Simulation summary

r²SCAN run on Ge2Ru2Sr (I4/mmm) finished: share of sunlight that a flat surface absorbs = 53 %, plasmonic quality −ε1/ε2 at 633 nm = 0.00, reflectance at 633 nm = 40 %, transmittance of daylight through a film 10 nm thick = 34 %, contrast of the reflectance between polarisations at 633 nm = 16 points, mean ε2 of the transitions between bands from 800 to 2500 nm = 26.9
r²SCAN+rVV10 run on Na2HgPb (Fm-3m) finished: density = 7.54 g/cm³, energy above competing phases = 92 meV/atom, cohesive energy = 1.68 eV/atom, states at Fermi level = 0.51 per eV per atom
Boltzmann equation in r²SCAN+D4 run on ClLuSe (Pbcn), temperature: 300 finished: mean lattice thermal conductivity at 300 K by the Boltzmann equation in r2SCAN = 4.07 W/(m K), lattice thermal conductivity in its worst direction at 300 K by the Boltzmann equation in r2SCAN = 0.35 W/(m K), ratio of the best direction's lattice thermal conductivity to the worst's at 300 K by the Boltzmann equation in r2SCAN = 17.04, mean width of the phonons, as a share of their frequency, at 300 K by the Boltzmann equation in r2SCAN = 1.8 %, share of the lattice thermal conductivity that is tunnelling between modes at 300 K by the Boltzmann equation in r2SCAN = 7 %
r²SCAN run on LaNi2Rh2Si (Cmmm) finished: formation energy = -0.7 eV/atom
r²SCAN run on Cl6InScTl2 (Fm-3m) finished: density-of-states mass of the holes = 1.594 mₑ, holes' distance to the next band at their edge = 2.36 eV, ratio of the heavier carrier's mean mass to the lighter one's = 1.71, mean mass of the heavier carrier = 1.17 mₑ
r²SCAN+rVV10 run on Cd2SeCl2 (P-3m1) finished: mean electron effective mass = 0.35 m_e
r²SCAN run on Nb2O5Sr2 (P4/mmm) finished: least plasma energy over polarisations = 1.85 eV, share of sunlight that a flat surface absorbs = 49 %, plasmonic quality −ε1/ε2 at 633 nm = 1.17, reflectance at 633 nm = 54 %, transmittance of daylight through a film 10 nm thick = 80 %, contrast of the reflectance between polarisations at 633 nm = 22 points
HSE06 run on matlockite-type CaClH finished: calculated least direct gap = 4.96 eV